Relaxed structures from a DFT study of NH2NH adsorbed on Ir(111) precovered with 1.9 (EtCp) per nm²

They can include metastable forms and reference structures, such as a clean host or a free molecule. Learned potentials proposed many of the starting structures, and made any amorphous part.

A slab (C21H30Ir150N2), relaxed in rev-vdW-DF2 with the first 100 atoms held:
203
Lattice="13.643 0 0 -6.8215 11.8152 0 0 0 30" pbc="T T F"
Ir 1.364 0.788 6
Ir 4.093 0.788 6
Ir 6.821 0.788 6
Ir 9.55 0.788 6
Ir 12.279 0.788 6
Ir 0 3.151 6
Ir 2.729 3.151 6
Ir 5.457 3.151 6
Ir 8.186 3.151 6
Ir 10.914 3.151 6
Ir -1.364 5.514 6
Ir 1.364 5.514 6
Ir 4.093 5.514 6
Ir 6.822 5.514 6
Ir 9.55 5.514 6
Ir -2.729 7.877 6
Ir 0 7.877 6
Ir 2.729 7.877 6
Ir 5.457 7.877 6
Ir 8.186 7.877 6
Ir -4.093 10.24 6
Ir -1.364 10.24 6
Ir 1.364 10.24 6
Ir 4.093 10.24 6
Ir 6.822 10.24 6
Ir 0 0 8.228
Ir 2.729 0 8.228
Ir 5.457 0 8.228
Ir 8.186 0 8.228
Ir 10.914 0 8.228
Ir -1.364 2.363 8.228
Ir 1.364 2.363 8.228
Ir 4.093 2.363 8.228
Ir 6.822 2.363 8.228
Ir 9.55 2.363 8.228
Ir -2.729 4.726 8.228
Ir 0 4.726 8.228
Ir 2.729 4.726 8.228
Ir 5.457 4.726 8.228
Ir 8.186 4.726 8.228
Ir -4.093 7.089 8.228
Ir -1.364 7.089 8.228
Ir 1.364 7.089 8.228
Ir 4.093 7.089 8.228
Ir 6.821 7.089 8.228
Ir -5.457 9.452 8.228
Ir -2.729 9.452 8.228
Ir 0 9.452 8.228
Ir 2.729 9.452 8.228
Ir 5.457 9.452 8.228
Ir 0 1.575 10.456
Ir 2.729 1.575 10.456
Ir 5.457 1.575 10.456
Ir 8.186 1.575 10.456
Ir 10.914 1.575 10.456
Ir -1.364 3.938 10.456
Ir 1.364 3.938 10.456
Ir 4.093 3.938 10.456
Ir 6.822 3.938 10.456
Ir 9.55 3.938 10.456
Ir -2.729 6.301 10.456
Ir 0 6.301 10.456
Ir 2.729 6.301 10.456
Ir 5.457 6.301 10.456
Ir 8.186 6.301 10.456
Ir -4.093 8.665 10.456
Ir -1.364 8.665 10.456
Ir 1.364 8.665 10.456
Ir 4.093 8.665 10.456
Ir 6.821 8.665 10.456
Ir -5.457 11.027 10.456
Ir -2.729 11.027 10.456
Ir 0 11.027 10.456
Ir 2.729 11.027 10.456
Ir 5.457 11.027 10.456
Ir 1.364 0.788 12.684
Ir 4.093 0.788 12.684
Ir 6.821 0.788 12.684
Ir 9.55 0.788 12.684
Ir 12.279 0.788 12.684
Ir 0 3.151 12.684
Ir 2.729 3.151 12.684
Ir 5.457 3.151 12.684
Ir 8.186 3.151 12.684
Ir 10.914 3.151 12.684
Ir -1.364 5.514 12.684
Ir 1.364 5.514 12.684
Ir 4.093 5.514 12.684
Ir 6.822 5.514 12.684
Ir 9.55 5.514 12.684
Ir -2.729 7.877 12.684
Ir 0 7.877 12.684
Ir 2.729 7.877 12.684
Ir 5.457 7.877 12.684
Ir 8.186 7.877 12.684
Ir -4.093 10.24 12.684
Ir -1.364 10.24 12.684
Ir 1.364 10.24 12.684
Ir 4.093 10.24 12.684
Ir 6.822 10.24 12.684
Ir 0.002 0.003 14.909
Ir 8.182 -0.001 14.91
Ir 1.343 2.346 14.902
Ir 6.841 2.349 14.903
Ir -1.358 2.362 14.91
Ir 4.092 2.386 14.932
Ir 9.537 2.352 14.912
Ir -2.727 4.746 14.904
Ir -0.004 4.743 14.897
Ir 2.723 4.727 14.879
Ir 5.455 4.727 14.891
Ir 8.194 4.724 14.88
Ir -4.077 7.081 14.912
Ir -1.359 7.087 14.911
Ir 1.368 7.072 14.948
Ir 4.091 7.095 14.898
Ir 6.81 7.089 14.92
Ir -2.718 9.448 14.896
Ir -5.45 9.475 14.916
Ir -0.004 9.453 14.934
Ir 2.724 9.461 14.897
Ir 5.462 9.463 14.897
Ir -4.107 11.805 14.909
Ir -1.347 11.806 14.91
Ir 4.089 11.81 14.911
Ir 2.749 1.584 17.05
Ir 5.427 1.598 17.043
Ir 10.904 1.616 17.033
Ir -1.37 3.928 17.041
Ir 1.337 3.922 17.047
Ir 1.412 8.641 17.044
Ir 6.842 3.95 17.054
Ir 9.522 3.951 17.066
Ir 2.722 6.275 17.141
Ir 5.523 6.337 17.115
Ir 8.182 6.293 17.068
Ir -4.104 8.676 17.054
Ir -1.376 8.67 17.136
Ir 4.098 8.682 17.07
Ir 6.835 8.652 17.058
Ir -2.73 11.018 17.057
Ir 2.744 11.019 17.136
Ir 5.454 11.005 17.128
Ir 4.065 3.917 17.153
Ir -0.017 1.595 17.266
Ir 8.181 1.617 17.312
Ir -2.778 6.292 17.323
Ir 0.006 6.28 17.281
Ir -0.017 11.029 17.274
Ir -5.423 11.02 17.35
N 3.641 5.243 18.74
N 4.858 5.942 19.114
C 12.869 0.979 19.247
C -1.312 8.104 19.186
C 2.264 11.323 19.184
C 5.893 11.308 19.181
C 8.866 0.985 19.283
C 0.624 1.313 19.313
C -0.669 5.799 19.316
C -0.163 7.146 19.263
C -2.526 7.244 19.291
C 0.894 10.732 19.258
C 7.285 10.774 19.313
C -0.087 11.781 19.314
C 1.412 0.042 19.409
C 7.453 1.28 19.358
C -2.165 5.851 19.39
H 12.077 1.625 19.629
H 3.102 4.928 19.557
H 5.499 5.326 19.633
H 4.645 6.807 19.631
H -3.217 10.059 19.636
H 9.624 1.643 19.715
H 10.623 3.892 19.667
H 0.806 7.437 19.675
H -3.464 7.643 19.68
H 0.738 9.731 19.659
H 7.462 9.782 19.734
H 1.01 2.229 19.766
H -0.125 4.96 19.756
H -1.279 8.986 19.837
H 5.125 10.848 19.816
H 3.03 10.878 19.831
H -1.075 11.674 19.766
H 3.387 0.746 19.857
H 5.822 2.572 19.867
H 7.413 3.345 19.923
H 8.707 5.553 19.895
C 6.874 2.416 20.168
C 10.734 4.835 20.235
C 2.638 0.061 20.294
C -3.554 10.521 20.579
C 9.372 5.302 20.741
H -2.26 4.6 21.102
H -4.269 9.832 21.058
H 2.317 0.524 21.25
H 8.891 4.51 21.334
H -2.689 10.623 21.251
H 9.466 6.191 21.383
C 6.96 2.125 21.673
H 6.411 1.206 21.934
H 8.005 1.991 21.991
H 6.53 2.951 22.26

A slab (C21H30Ir150N2), relaxed in rev-vdW-DF2 with the first 100 atoms held:
203
Lattice="13.643 0 0 -6.8215 11.8152 0 0 0 30" pbc="T T F"
Ir 1.364 0.788 6
Ir 4.093 0.788 6
Ir 6.821 0.788 6
Ir 9.55 0.788 6
Ir 12.279 0.788 6
Ir 0 3.151 6
Ir 2.729 3.151 6
Ir 5.457 3.151 6
Ir 8.186 3.151 6
Ir 10.914 3.151 6
Ir -1.364 5.514 6
Ir 1.364 5.514 6
Ir 4.093 5.514 6
Ir 6.822 5.514 6
Ir 9.55 5.514 6
Ir -2.729 7.877 6
Ir 0 7.877 6
Ir 2.729 7.877 6
Ir 5.457 7.877 6
Ir 8.186 7.877 6
Ir -4.093 10.24 6
Ir -1.364 10.24 6
Ir 1.364 10.24 6
Ir 4.093 10.24 6
Ir 6.822 10.24 6
Ir 0 0 8.228
Ir 2.729 0 8.228
Ir 5.457 0 8.228
Ir 8.186 0 8.228
Ir 10.914 0 8.228
Ir -1.364 2.363 8.228
Ir 1.364 2.363 8.228
Ir 4.093 2.363 8.228
Ir 6.822 2.363 8.228
Ir 9.55 2.363 8.228
Ir -2.729 4.726 8.228
Ir 0 4.726 8.228
Ir 2.729 4.726 8.228
Ir 5.457 4.726 8.228
Ir 8.186 4.726 8.228
Ir -4.093 7.089 8.228
Ir -1.364 7.089 8.228
Ir 1.364 7.089 8.228
Ir 4.093 7.089 8.228
Ir 6.821 7.089 8.228
Ir -5.457 9.452 8.228
Ir -2.729 9.452 8.228
Ir 0 9.452 8.228
Ir 2.729 9.452 8.228
Ir 5.457 9.452 8.228
Ir 0 1.575 10.456
Ir 2.729 1.575 10.456
Ir 5.457 1.575 10.456
Ir 8.186 1.575 10.456
Ir 10.914 1.575 10.456
Ir -1.364 3.938 10.456
Ir 1.364 3.938 10.456
Ir 4.093 3.938 10.456
Ir 6.822 3.938 10.456
Ir 9.55 3.938 10.456
Ir -2.729 6.301 10.456
Ir 0 6.301 10.456
Ir 2.729 6.301 10.456
Ir 5.457 6.301 10.456
Ir 8.186 6.301 10.456
Ir -4.093 8.665 10.456
Ir -1.364 8.665 10.456
Ir 1.364 8.665 10.456
Ir 4.093 8.665 10.456
Ir 6.821 8.665 10.456
Ir -5.457 11.027 10.456
Ir -2.729 11.027 10.456
Ir 0 11.027 10.456
Ir 2.729 11.027 10.456
Ir 5.457 11.027 10.456
Ir 1.364 0.788 12.684
Ir 4.093 0.788 12.684
Ir 6.821 0.788 12.684
Ir 9.55 0.788 12.684
Ir 12.279 0.788 12.684
Ir 0 3.151 12.684
Ir 2.729 3.151 12.684
Ir 5.457 3.151 12.684
Ir 8.186 3.151 12.684
Ir 10.914 3.151 12.684
Ir -1.364 5.514 12.684
Ir 1.364 5.514 12.684
Ir 4.093 5.514 12.684
Ir 6.822 5.514 12.684
Ir 9.55 5.514 12.684
Ir -2.729 7.877 12.684
Ir 0 7.877 12.684
Ir 2.729 7.877 12.684
Ir 5.457 7.877 12.684
Ir 8.186 7.877 12.684
Ir -4.093 10.24 12.684
Ir -1.364 10.24 12.684
Ir 1.364 10.24 12.684
Ir 4.093 10.24 12.684
Ir 6.822 10.24 12.684
Ir 0.001 0.003 14.908
Ir 8.182 0 14.913
Ir 1.345 2.347 14.899
Ir 6.844 2.346 14.907
Ir -1.354 2.36 14.919
Ir 4.092 2.387 14.932
Ir 9.538 2.352 14.912
Ir -2.727 4.738 14.899
Ir -0.005 4.742 14.9
Ir 2.723 4.727 14.879
Ir 5.455 4.726 14.891
Ir 8.195 4.722 14.878
Ir -4.073 7.076 14.912
Ir -1.359 7.086 14.915
Ir 1.369 7.074 14.946
Ir 4.091 7.095 14.897
Ir 6.809 7.088 14.917
Ir -2.715 9.449 14.894
Ir -5.451 9.472 14.909
Ir -0.005 9.452 14.936
Ir 2.722 9.461 14.898
Ir 5.459 9.464 14.894
Ir -4.105 11.806 14.907
Ir -1.345 11.807 14.909
Ir 4.089 11.812 14.913
Ir 2.75 1.587 17.048
Ir 5.429 1.597 17.044
Ir 10.904 1.613 17.038
Ir -1.375 3.926 17.045
Ir 1.337 3.92 17.047
Ir 1.409 8.643 17.044
Ir -4.102 8.679 17.045
Ir 6.839 3.948 17.053
Ir 9.522 3.954 17.069
Ir 2.721 6.276 17.141
Ir 5.522 6.337 17.113
Ir 8.179 6.292 17.061
Ir 6.832 8.648 17.051
Ir 4.096 8.682 17.07
Ir -2.727 11.016 17.055
Ir 2.739 11.016 17.134
Ir 5.449 11.009 17.132
Ir 4.066 3.918 17.154
Ir -1.397 8.669 17.157
Ir -0.013 1.593 17.28
Ir 8.184 1.624 17.337
Ir -2.779 6.297 17.317
Ir 0.012 6.292 17.272
Ir -5.43 11.014 17.308
Ir -0.021 11.035 17.284
N 3.641 5.246 18.74
N 4.856 5.949 19.113
C -1.382 8.056 19.204
C 2.257 11.287 19.183
C 5.92 11.301 19.184
C 8.894 0.951 19.298
C 12.937 0.969 19.267
C 0.7 1.265 19.319
C -2.092 5.769 19.327
C -0.606 5.784 19.306
C -2.568 7.132 19.333
C -0.182 7.159 19.266
C 0.874 10.727 19.26
C 7.3 10.732 19.281
C -0.081 11.801 19.323
C 7.492 1.284 19.399
C -5.362 11.788 19.361
H 3.103 4.932 19.559
H 5.498 5.337 19.636
H 4.641 6.816 19.625
H 9.683 1.586 19.706
H 12.166 1.628 19.671
H 8.183 4.056 19.678
H -0.022 4.97 19.737
H 0.776 7.499 19.665
H -4.179 8.512 19.658
H 0.692 9.733 19.668
H 7.466 9.733 19.692
H 1.119 2.169 19.767
H 5.988 2.755 19.806
H -2.65 4.939 19.768
H 3.018 10.821 19.823
H 5.152 10.853 19.828
H -1.07 11.712 19.779
H 3.408 0.705 19.871
H 9.043 6.822 19.937
H -1.383 8.937 19.861
H -3.557 10.76 19.905
C -3.799 7.565 20.09
C -4.085 11.694 20.164
C 6.918 2.381 20.273
C 7.856 3.541 20.597
H 8.753 3.197 21.136
H 6.611 1.891 21.219
H 7.351 4.278 21.244
C -3.512 7.749 21.586
C -4.364 11.745 21.673
H -2.748 8.522 21.76
H 1.942 0.861 21.953
H -3.151 6.81 22.035
H -5.001 10.903 21.985
H -4.424 8.053 22.121
H -3.426 11.692 22.246

A slab (C21H30Ir150N2), relaxed in rev-vdW-DF2 with the first 100 atoms held:
203
Lattice="13.643 0 0 -6.8215 11.8152 0 0 0 30" pbc="T T F"
Ir 1.364 0.788 6
Ir 4.093 0.788 6
Ir 6.821 0.788 6
Ir 9.55 0.788 6
Ir 12.279 0.788 6
Ir 0 3.151 6
Ir 2.729 3.151 6
Ir 5.457 3.151 6
Ir 8.186 3.151 6
Ir 10.914 3.151 6
Ir -1.364 5.514 6
Ir 1.364 5.514 6
Ir 4.093 5.514 6
Ir 6.822 5.514 6
Ir 9.55 5.514 6
Ir -2.729 7.877 6
Ir 0 7.877 6
Ir 2.729 7.877 6
Ir 5.457 7.877 6
Ir 8.186 7.877 6
Ir -4.093 10.24 6
Ir -1.364 10.24 6
Ir 1.364 10.24 6
Ir 4.093 10.24 6
Ir 6.822 10.24 6
Ir 0 0 8.228
Ir 2.729 0 8.228
Ir 5.457 0 8.228
Ir 8.186 0 8.228
Ir 10.914 0 8.228
Ir -1.364 2.363 8.228
Ir 1.364 2.363 8.228
Ir 4.093 2.363 8.228
Ir 6.822 2.363 8.228
Ir 9.55 2.363 8.228
Ir -2.729 4.726 8.228
Ir 0 4.726 8.228
Ir 2.729 4.726 8.228
Ir 5.457 4.726 8.228
Ir 8.186 4.726 8.228
Ir -4.093 7.089 8.228
Ir -1.364 7.089 8.228
Ir 1.364 7.089 8.228
Ir 4.093 7.089 8.228
Ir 6.821 7.089 8.228
Ir -5.457 9.452 8.228
Ir -2.729 9.452 8.228
Ir 0 9.452 8.228
Ir 2.729 9.452 8.228
Ir 5.457 9.452 8.228
Ir 0 1.575 10.456
Ir 2.729 1.575 10.456
Ir 5.457 1.575 10.456
Ir 8.186 1.575 10.456
Ir 10.914 1.575 10.456
Ir -1.364 3.938 10.456
Ir 1.364 3.938 10.456
Ir 4.093 3.938 10.456
Ir 6.822 3.938 10.456
Ir 9.55 3.938 10.456
Ir -2.729 6.301 10.456
Ir 0 6.301 10.456
Ir 2.729 6.301 10.456
Ir 5.457 6.301 10.456
Ir 8.186 6.301 10.456
Ir -4.093 8.665 10.456
Ir -1.364 8.665 10.456
Ir 1.364 8.665 10.456
Ir 4.093 8.665 10.456
Ir 6.821 8.665 10.456
Ir -5.457 11.027 10.456
Ir -2.729 11.027 10.456
Ir 0 11.027 10.456
Ir 2.729 11.027 10.456
Ir 5.457 11.027 10.456
Ir 1.364 0.788 12.684
Ir 4.093 0.788 12.684
Ir 6.821 0.788 12.684
Ir 9.55 0.788 12.684
Ir 12.279 0.788 12.684
Ir 0 3.151 12.684
Ir 2.729 3.151 12.684
Ir 5.457 3.151 12.684
Ir 8.186 3.151 12.684
Ir 10.914 3.151 12.684
Ir -1.364 5.514 12.684
Ir 1.364 5.514 12.684
Ir 4.093 5.514 12.684
Ir 6.822 5.514 12.684
Ir 9.55 5.514 12.684
Ir -2.729 7.877 12.684
Ir 0 7.877 12.684
Ir 2.729 7.877 12.684
Ir 5.457 7.877 12.684
Ir 8.186 7.877 12.684
Ir -4.093 10.24 12.684
Ir -1.364 10.24 12.684
Ir 1.364 10.24 12.684
Ir 4.093 10.24 12.684
Ir 6.822 10.24 12.684
Ir 0.002 0.001 14.912
Ir 1.348 2.343 14.899
Ir -1.356 2.354 14.907
Ir 4.093 2.386 14.93
Ir 6.83 2.357 14.894
Ir 9.548 2.356 14.899
Ir -2.735 4.745 14.902
Ir -0.007 4.723 14.872
Ir 2.731 4.725 14.878
Ir 5.464 4.73 14.893
Ir 8.19 4.746 14.905
Ir -1.377 7.08 14.911
Ir 1.385 7.085 14.928
Ir 4.095 7.098 14.899
Ir 6.827 7.079 14.938
Ir 9.549 7.088 14.911
Ir -2.731 9.448 14.894
Ir -5.446 9.463 14.93
Ir 0.003 9.469 14.915
Ir 2.73 9.475 14.904
Ir 5.464 9.463 14.901
Ir -4.109 11.804 14.904
Ir -1.355 11.807 14.916
Ir 1.363 11.811 14.909
Ir 4.091 11.799 14.925
Ir 2.746 1.584 17.043
Ir 10.912 1.614 17.032
Ir 9.543 3.915 17.041
Ir 6.8 8.66 17.04
Ir 5.425 1.601 17.055
Ir 8.18 1.605 17.135
Ir -1.351 3.944 17.053
Ir 1.317 3.934 17.051
Ir 6.819 3.92 17.062
Ir 0.008 6.29 17.066
Ir 5.487 6.328 17.102
Ir 1.376 8.627 17.05
Ir -4.067 8.669 17.143
Ir -1.355 8.664 17.05
Ir 4.091 8.679 17.069
Ir -2.726 11.014 17.06
Ir 5.456 11.006 17.143
Ir 4.057 3.917 17.154
Ir 2.689 6.28 17.158
Ir -0.014 1.607 17.284
Ir -2.68 6.278 17.326
Ir 8.183 6.28 17.28
Ir -5.429 11.031 17.309
Ir -0.039 11.021 17.302
Ir 2.726 11.019 17.283
N 3.615 5.235 18.736
N 4.827 5.94 19.116
C 8.177 1.058 19.183
C -4.1 8.085 19.192
C 5.946 11.323 19.192
C 9.351 0.135 19.265
C 6.984 0.163 19.275
C 12.942 0.994 19.27
C 0.699 1.312 19.32
C 8.825 5.798 19.311
C -2.913 7.184 19.303
C 8.363 7.162 19.259
C 2.07 10.59 19.326
C 7.337 10.777 19.287
C 1.48 0.035 19.36
C -3.321 5.805 19.392
C 0.572 10.597 19.366
H 3.066 4.928 19.549
H 5.461 5.317 19.638
H 4.603 6.799 19.638
H 6.033 0.525 19.673
H 10.302 0.472 19.675
H 12.168 1.651 19.673
H 10.935 3.772 19.717
H -0.561 5.17 19.714
H -1.97 7.545 19.713
H 7.406 7.492 19.67
H 7.515 9.791 19.72
H 8.19 1.953 19.819
H 1.103 2.226 19.76
H 8.26 4.974 19.753
H 2.637 9.77 19.774
H -3.446 10.937 19.831
H 5.192 10.862 19.846
H 3.372 0.879 19.895
H 0.126 8.557 19.862
H -4.108 8.96 19.854
H -1.252 9.667 19.966
C -4.051 11.803 20.147
C -2.636 4.747 20.233
C -0.175 9.571 20.181
C -1.187 5.037 20.612
H -0.77 4.2 21.194
H 10.404 4.649 21.158
H -1.105 5.947 21.228
C 0.077 9.75 21.685
C -4.315 11.749 21.658
H 1.146 9.649 21.928
H -4.871 10.838 21.93
H 1.913 0.799 21.991
H -0.251 10.745 22.024
H -3.368 11.75 22.22
H -0.473 8.993 22.265

A slab (C21H30Ir150N2), relaxed in rev-vdW-DF2 with the first 100 atoms held:
203
Lattice="13.643 0 0 -6.8215 11.8152 0 0 0 30" pbc="T T F"
Ir 1.364 0.788 6
Ir 4.093 0.788 6
Ir 6.821 0.788 6
Ir 9.55 0.788 6
Ir 12.279 0.788 6
Ir 0 3.151 6
Ir 2.729 3.151 6
Ir 5.457 3.151 6
Ir 8.186 3.151 6
Ir 10.914 3.151 6
Ir -1.364 5.514 6
Ir 1.364 5.514 6
Ir 4.093 5.514 6
Ir 6.822 5.514 6
Ir 9.55 5.514 6
Ir -2.729 7.877 6
Ir 0 7.877 6
Ir 2.729 7.877 6
Ir 5.457 7.877 6
Ir 8.186 7.877 6
Ir -4.093 10.24 6
Ir -1.364 10.24 6
Ir 1.364 10.24 6
Ir 4.093 10.24 6
Ir 6.822 10.24 6
Ir 0 0 8.228
Ir 2.729 0 8.228
Ir 5.457 0 8.228
Ir 8.186 0 8.228
Ir 10.914 0 8.228
Ir -1.364 2.363 8.228
Ir 1.364 2.363 8.228
Ir 4.093 2.363 8.228
Ir 6.822 2.363 8.228
Ir 9.55 2.363 8.228
Ir -2.729 4.726 8.228
Ir 0 4.726 8.228
Ir 2.729 4.726 8.228
Ir 5.457 4.726 8.228
Ir 8.186 4.726 8.228
Ir -4.093 7.089 8.228
Ir -1.364 7.089 8.228
Ir 1.364 7.089 8.228
Ir 4.093 7.089 8.228
Ir 6.821 7.089 8.228
Ir -5.457 9.452 8.228
Ir -2.729 9.452 8.228
Ir 0 9.452 8.228
Ir 2.729 9.452 8.228
Ir 5.457 9.452 8.228
Ir 0 1.575 10.456
Ir 2.729 1.575 10.456
Ir 5.457 1.575 10.456
Ir 8.186 1.575 10.456
Ir 10.914 1.575 10.456
Ir -1.364 3.938 10.456
Ir 1.364 3.938 10.456
Ir 4.093 3.938 10.456
Ir 6.822 3.938 10.456
Ir 9.55 3.938 10.456
Ir -2.729 6.301 10.456
Ir 0 6.301 10.456
Ir 2.729 6.301 10.456
Ir 5.457 6.301 10.456
Ir 8.186 6.301 10.456
Ir -4.093 8.665 10.456
Ir -1.364 8.665 10.456
Ir 1.364 8.665 10.456
Ir 4.093 8.665 10.456
Ir 6.821 8.665 10.456
Ir -5.457 11.027 10.456
Ir -2.729 11.027 10.456
Ir 0 11.027 10.456
Ir 2.729 11.027 10.456
Ir 5.457 11.027 10.456
Ir 1.364 0.788 12.684
Ir 4.093 0.788 12.684
Ir 6.821 0.788 12.684
Ir 9.55 0.788 12.684
Ir 12.279 0.788 12.684
Ir 0 3.151 12.684
Ir 2.729 3.151 12.684
Ir 5.457 3.151 12.684
Ir 8.186 3.151 12.684
Ir 10.914 3.151 12.684
Ir -1.364 5.514 12.684
Ir 1.364 5.514 12.684
Ir 4.093 5.514 12.684
Ir 6.822 5.514 12.684
Ir 9.55 5.514 12.684
Ir -2.729 7.877 12.684
Ir 0 7.877 12.684
Ir 2.729 7.877 12.684
Ir 5.457 7.877 12.684
Ir 8.186 7.877 12.684
Ir -4.093 10.24 12.684
Ir -1.364 10.24 12.684
Ir 1.364 10.24 12.684
Ir 4.093 10.24 12.684
Ir 6.822 10.24 12.684
Ir -0.001 0.001 14.914
Ir 5.459 0.003 14.899
Ir 8.188 0.003 14.912
Ir 1.347 2.345 14.898
Ir -1.358 2.352 14.911
Ir 4.093 2.387 14.929
Ir 6.839 2.363 14.904
Ir 9.539 2.35 14.912
Ir -2.735 4.744 14.902
Ir -0.006 4.725 14.872
Ir 2.732 4.726 14.878
Ir 5.463 4.733 14.892
Ir 8.192 4.744 14.904
Ir -4.093 7.088 14.91
Ir -1.376 7.08 14.909
Ir 1.387 7.083 14.924
Ir 4.096 7.098 14.9
Ir 6.829 7.078 14.939
Ir -2.732 9.447 14.892
Ir -5.447 9.465 14.93
Ir 0.005 9.456 14.902
Ir 2.734 9.479 14.916
Ir 5.464 9.466 14.901
Ir -4.108 11.805 14.898
Ir 4.084 11.803 14.922
Ir 2.75 1.585 17.04
Ir 5.421 1.603 17.049
Ir 10.909 1.606 17.035
Ir 9.543 3.925 17.04
Ir 6.804 8.661 17.04
Ir -1.352 3.942 17.053
Ir 1.316 3.936 17.051
Ir 6.819 3.936 17.059
Ir 0.009 6.289 17.066
Ir 5.489 6.332 17.108
Ir 1.37 8.629 17.053
Ir -4.066 8.673 17.134
Ir -1.342 8.67 17.052
Ir 4.093 8.682 17.071
Ir -2.718 11.02 17.052
Ir -0.034 11.01 17.14
Ir 5.456 11.001 17.147
Ir 4.052 3.922 17.152
Ir 2.691 6.279 17.156
Ir -0.018 1.607 17.281
Ir 8.165 1.596 17.258
Ir -2.675 6.285 17.319
Ir 8.191 6.283 17.291
Ir -5.422 11.035 17.294
Ir 2.715 10.995 17.365
N 3.616 5.237 18.74
N 4.833 5.935 19.121
C 7.386 1.014 19.238
C -4.087 8.105 19.185
C 0.385 11.346 19.187
C 5.996 11.3 19.189
C 1.513 0.062 19.347
C 12.955 0.974 19.269
C 0.706 1.323 19.313
C 8.788 1.326 19.319
C 8.871 5.81 19.321
C -2.887 7.223 19.291
C 8.389 7.167 19.266
C 7.396 10.784 19.276
C 9.532 0.039 19.374
C -3.274 5.837 19.39
C 1.763 10.767 19.368
H 6.594 1.672 19.601
H 3.069 4.927 19.553
H 5.469 5.303 19.627
H 1.349 8.675 19.612
H 3.888 8.888 19.614
H 12.164 1.609 19.674
H 11.079 3.829 19.677
H -0.499 5.333 19.741
H 4.613 6.782 19.664
H 7.432 7.486 19.687
H -1.943 7.609 19.68
H 7.592 9.806 19.718
H 1.092 2.245 19.753
H 9.192 2.237 19.765
H 8.318 4.981 19.772
H -4.099 8.984 19.84
H -0.411 10.919 19.813
H -3.406 10.983 19.83
H 3.404 0.925 19.873
H 5.275 10.813 19.854
H 3.675 11.801 19.874
C 2.805 0.035 20.133
C -2.555 4.792 20.22
C 1.875 9.484 20.16
C 3.277 9.023 20.53
C -1.126 5.142 20.628
H 10.478 4.638 21.133
H 3.229 8.065 21.073
H 1.29 9.643 21.088
H -0.674 4.308 21.186
H 3.791 9.747 21.182
H -1.097 6.035 21.272
C -4.288 11.813 21.643
H -4.841 10.903 21.925
H 1.934 0.864 21.962
H 3.477 0.012 22.21
